DFT results

NiCu2Sn2 (space group P-6m2), on the lattice of PdCu2Sn2
functional: HSE12s
theoretical energy gap: 0.00 eV

Co3 Rh2 Ta3 (space group Amm2)
functional: DFT-HSE06
theoretical energy gap: 0.00 eV